Computed values

According to PBE, TiAgAl2 (P4/mmm) (at 1.5 GPa) has a density of states within about 0.2 eV of the Fermi level of 0.490 states/eV per atom and a mean Fermi velocity of 4.507 10⁵ m/s. At the PBE0@PBE level, Bi2AsPO8 (C2) shows a calculated smallest direct gap of 5.560 eV. According to optB86b-vdW, ordered W0.5Mo0.5N (Pmm2) (-1% biaxial strain in the (100) plane) has a density of states within about 0.2 eV of the Fermi level of 0.525 states/eV per atom, an energy relative to the unstrained cell of 4.927 meV/atom and a mean in-plane stress, positive in tension of -7.755 GPa. According to PBEsol, ZrSi5C6 (P3m1) has a hole mass (harmonic mean over directions) of 0.271 m_e.